Calculated properties

Ca4 Ga6 Pt7 in Im-3m, #229 | r2SCAN meta-GGA | density: 10.59 g/cm³ | cohesive energy: 4.78 eV/atom | states at Fermi level: 0.279 per eV per atom
TaV13S26 in P-3 | r2SCAN meta-GGA | density: 3.82 g/cm³ | energy above competing phases: 36 meV/atom | cohesive energy: 4.72 eV/atom | states at Fermi level: 0.19 per eV per atom
BaNiC2 in P4/nmm | DFT (PBEsol) | density: 4.50 g/cm³ | energy above competing phases: 121 meV/atom
rock-salt HfN in Fm-3m | r2SCAN+rVV10 | density: 13.89 g/cm³ | energy above competing phases: 38 meV/atom | cohesive energy: 7.71 eV/atom | states at Fermi level: 0.30 per eV per atom; vs expt.: density 14 g/cm³, cohesive energy 7.99 eV per atom (NaCl type)